First-principles data

Al3AgLa3Ge2 (P-62m) by LDA → density of states within about 0.2 eV of the Fermi level 0.464 states/eV per atom
PbPdLa(10-10) surface (P-62m), 20.1 Å thick film by PBEsol → density of states within about 0.2 eV of the Fermi level 0.488 states/eV per atom
VCr2 (I4/mmm), (001) surface, 12.9 Å film by r²SCAN (remark: doubtful) → density of states within about 0.2 eV of the Fermi level 0.758 states/eV per atom, spin polarisation near the Fermi level -17.40 %, largest spin moment on one atom 2.977 μB
Al3GaLa(100) surface (I4mm), 6.4 Å thick film by HSE06 → density of states within about 0.2 eV of the Fermi level 0.216 states/eV per atom
WNb(110) surface (Amm2), 7.8 Å thick film by SOGGA → density of states within about 0.2 eV of the Fermi level 0.943 states/eV per atom
AlIrMo, (001) thin film, ~11 Å thick ({10-10} of the parent hexagonal lattice), outermost Al replaced by Ru by PBEsol → density of states within about 0.2 eV of the Fermi level 1.124 states/eV per atom, spin polarisation near the Fermi level 1.59 %, largest spin moment on one atom 0.522 μB
AgCa2, (10-10) thin film, about 7 Å thick, with strontium in place of the outermost calcium by HSE06 → density of states within about 0.2 eV of the Fermi level 0.714 states/eV per atom
Al8Rh (I4/mmm) by OFR2 → density of states within about 0.2 eV of the Fermi level 0.477 states/eV per atom